Simulation summary

HSE06 gives NaTmS2 (R-3m) a largest local magnetic moment (spin contribution) of 1.990 μ_B. r²SCAN+SOC gives tetragonal Ag4Cu (I4/mmm, #139) an electronic density of states near the Fermi level (within about 0.4 eV) of 0.252 states/eV per atom. MACE-MPA-0+D3(BJ) (machine-learned potential) predicts that As substituting for Ru in RuAl2 (I4/mmm) (1 in 9) (remark: doubtful) has a substitution energy of 3.77 eV. r2SCAN predicts that the (110) surface of Zr5Zn (P4/mmm) (6.7 Å film) has a work function Φ of 3.91 eV. r2SCAN gives the (100) face of tetragonal ZrRu2Si2 (I4/mmm, #139) (d_slab = 8.1 Å) a work function Φ of 4.76 eV. HSE06 predicts that MnVB6 (Cm) has a ΔEf of -0.23 eV/atom. EAM (force field) predicts that tetragonal Co4Pd4PtNi4 (I4/m, #87) has a single-crystal elastic constant C44 of 82.73 GPa, a maximum zone-centre vibrational frequency of the computational cell of 254.6 1/cm, a ΔH_mix relative to Co4Pt5Ni4 (I4/m) and Co4Pd5Ni4 (I4/m) of 22.93 meV/atom, a ν_VRH of 0.367, a longitudinal sound speed in the polycrystalline material of 4.729 km/s and a transverse wave speed cT in a polycrystalline solid of 2.165 km/s. PBEsol gives a neutral O vacancy defect (next to 4 Sc) in cubic Sc2Ir2O7 (Fd-3m, #227) (supercell of 44 atoms) an electronic density of states near the Fermi level (within about 0.4 eV) of 0.555 states/eV per atom. HSEsol gives the (110) face of orthorhombic Cd3HgS4 (Pmn2_1, #31) (d_slab = 10.8 Å) a calculated direct gap Eg,dir of 2.233 eV. EV93 predicts that a neutral native H interstitial in orthorhombic H2HgNCl (Pmma, #51) (supercell of 40 atoms) has a total spin moment per cell of 1 μ_B and a largest local magnetic moment (spin contribution) of 0.312 μ_B. rev-vdW-DF2 gives the (100) surface of Pd4Au4Ag (I4/mmm) (8.4 Å film) a calculated band gap of 0.00 eV. r2SCAN predicts that Zn at the Hg position (site 1 of 3) in monoclinic Cd5Hg3Te8 (Cm, #8) (1 in every 6 substituted) has a lattice parameter a of 30.27 angstrom, a unit-cell parameter b of 4.622 angstrom, a c-axis lattice parameter of 8.006 angstrom, a mean distance between the dopant and its 4 nearest neighbours of 2.686 angstrom and a volume change per atom of -1.348 %. MS-B86bl gives a (11-20) film of HgZnS2 (around 8 Å in thickness, indices relative to the ordered structure's axes, outermost S exchanged for Te) an electron affinity of 3.66 eV. r²SCAN+D3(BJ) predicts that a neutral In vacancy defect (site 2 of 5) in orthorhombic In8N3As5 (Pmm2, #25) (supercell size: 32 atoms, reference: pure elements) has a defect formation enthalpy ΔHf of 3.87 eV. PBEsol gives a neutral In vacancy defect (site 5 of 5) in orthorhombic In5GaP2Sb4 (Pmm2, #25) (supercell of 24 atoms) a calculated gap between the highest occupied and lowest unoccupied levels of 0.000 eV. HSE06 gives the (100) surface of YTaGe (P4/nmm) (8.0 Å film) a work function Φ of 3.83 eV. PBEsol gives tetragonal TaWAu (P4/nmm, #129) (remark: without LO-TO splitting) a highest phonon wavenumber at q = 0 (without LO–TO splitting) of 187 1/cm. GAM gives Mn2Fe5 (P-1) an electronic density of states near the Fermi level (within about 0.4 eV) of 1.026 states/eV per atom, a spin polarization near the Fermi level of -69.38 % and a largest local magnetic moment (spin contribution) of 3.583 μ_B. rVV10 gives monoclinic Ta4WSe10 (Cm, #8) an electronic density of states near the Fermi level (within about 0.4 eV) of 0.510 states/eV per atom. r2SCAN predicts that a neutral Si vacancy defect in FeB-type HfSi (Si-rich environment, 32 atoms per supercell) has a defect formation enthalpy ΔHf of 2.68 eV. r2SCAN predicts that Te at the Bi position in tetragonal InBi (P4/nmm, #129) (1 in every 16 substituted) (remark: doubtful: it relaxed to a cell whose proportions differ from the given one's by over 8%) has an electronic density of states near the Fermi level (within about 0.4 eV) of 0.276 states/eV per atom. HSE06 predicts that S at the O position (2-fold site) in tetragonal MnHfAs2O8 (I-4m2, #119) (1 in every 24 substituted) (remark: not the ground state) has a calculated largest Eg near the Fermi energy of 3.677 eV, a calculated gap between the highest occupied and lowest unoccupied levels of 3.677 eV, a total spin moment per cell of 15 μ_B and a largest local magnetic moment (spin contribution) of 4.510 μ_B. r²SCAN+rVV10 predicts that rhombohedral SnGe3O6 (R3, #146) has a density of 5.077 g/cm3, an average distance from each atom to its closest neighbor of 1.936 angstrom, a lattice parameter a of 5.042 angstrom, a c-axis lattice parameter of 19.28 angstrom, an average distance from Sn to its 3 nearest neighbors of 2.050 angstrom and an average distance from Ge to its 3 nearest neighbors of 1.954 angstrom. LDA gives MgGeN2 (P21/c) an electron effective mass m* of 0.26 m_e.